Simulation summary

monoclinic AlAu₂Mg₃Ca₂ in Cm
functional: r2SCAN
400–700 nm absorption cross section per volume of a sphere in water in the small-particle limit: 20 μm²/μm³
700–1350 nm absorption cross section per volume of a sphere in water in the small-particle limit: 5.1 μm²/μm³

orthorhombic Rh₄Mg₄Y₃ in Immm
functional: r2SCAN
400–700 nm absorption cross section per volume of a sphere in water in the small-particle limit: 18 μm²/μm³
700–1350 nm absorption cross section per volume of a sphere in water in the small-particle limit: 4.7 μm²/μm³

rhombohedral Sc₈CSe₃S₃ in R-3m
functional: r2SCAN
400–700 nm absorption cross section per volume of a sphere in water in the small-particle limit: 28 μm²/μm³
700–1350 nm absorption cross section per volume of a sphere in water in the small-particle limit: 9.3 μm²/μm³

orthorhombic Sn₅Ca₃ in Cmcm
functional: r2SCAN
400–700 nm absorption cross section per volume of a sphere in water in the small-particle limit: 15 μm²/μm³
700–1350 nm absorption cross section per volume of a sphere in water in the small-particle limit: 4.0 μm²/μm³

tetragonal RuTa₂B₂ in P4/mbm
functional: r2SCAN
400–700 nm absorption cross section per volume of a sphere in water in the small-particle limit: 12 μm²/μm³
700–1350 nm absorption cross section per volume of a sphere in water in the small-particle limit: 4.0 μm²/μm³

hexagonal Ag₂La in P6/mmm
functional: r2SCAN
400–700 nm absorption cross section per volume of a sphere in water in the small-particle limit: 36 μm²/μm³
700–1350 nm absorption cross section per volume of a sphere in water in the small-particle limit: 3.5 μm²/μm³

tetragonal Zn₇CuLa₂ in P-4m2
functional: r2SCAN
400–700 nm absorption cross section per volume of a sphere in water in the small-particle limit: 24 μm²/μm³
700–1350 nm absorption cross section per volume of a sphere in water in the small-particle limit: 4.4 μm²/μm³

monoclinic Ag₅Mg in C2/m
functional: r2SCAN
400–700 nm absorption cross section per volume of a sphere in water in the small-particle limit: 42 μm²/μm³
700–1350 nm absorption cross section per volume of a sphere in water in the small-particle limit: 0.60 μm²/μm³

monoclinic Zn₄Cu₄Zr₃ in C2/m
functional: r2SCAN
400–700 nm absorption cross section per volume of a sphere in water in the small-particle limit: 18 μm²/μm³
700–1350 nm absorption cross section per volume of a sphere in water in the small-particle limit: 6.0 μm²/μm³

orthorhombic Al₈Mg₃La₃ in Immm
functional: r2SCAN
400–700 nm absorption cross section per volume of a sphere in water in the small-particle limit: 12 μm²/μm³
700–1350 nm absorption cross section per volume of a sphere in water in the small-particle limit: 4.1 μm²/μm³

monoclinic PtY₆P₂Se₃ in C2/m
functional: r2SCAN
400–700 nm absorption cross section per volume of a sphere in water in the small-particle limit: 13 μm²/μm³
700–1350 nm absorption cross section per volume of a sphere in water in the small-particle limit: 17 μm²/μm³

tetragonal IrNi₃Sc₂Ge₄ in P-4m2
functional: r2SCAN
400–700 nm absorption cross section per volume of a sphere in water in the small-particle limit: 15 μm²/μm³
700–1350 nm absorption cross section per volume of a sphere in water in the small-particle limit: 5.7 μm²/μm³

ScNi9Ge2 in P4/mmm
functional: r2SCAN
400–700 nm absorption cross section per volume of a sphere in water in the small-particle limit: 16 μm²/μm³
700–1350 nm absorption cross section per volume of a sphere in water in the small-particle limit: 3.0 μm²/μm³

orthorhombic Al₂La₅ in Ibam
functional: r2SCAN
400–700 nm absorption cross section per volume of a sphere in water in the small-particle limit: 15 μm²/μm³
700–1350 nm absorption cross section per volume of a sphere in water in the small-particle limit: 4.3 μm²/μm³

tetragonal RhRuEuGe₂ in I-4m2
functional: r2SCAN
400–700 nm absorption cross section per volume of a sphere in water in the small-particle limit: 17 μm²/μm³
700–1350 nm absorption cross section per volume of a sphere in water in the small-particle limit: 7.0 μm²/μm³

rhombohedral Be₉NbTa₂ in R-3m
functional: r2SCAN
400–700 nm absorption cross section per volume of a sphere in water in the small-particle limit: 13 μm²/μm³
700–1350 nm absorption cross section per volume of a sphere in water in the small-particle limit: 4.9 μm²/μm³